{"formula": "GdBiFe2O6", "sg": "Pmn21", "xc": "HSE06, on the structure from r2SCAN, of the electrons alone, at long wavelengths", "optical birefringence from the HSE06 hybrid functional": 0.022, "n_HSE06": 2.457}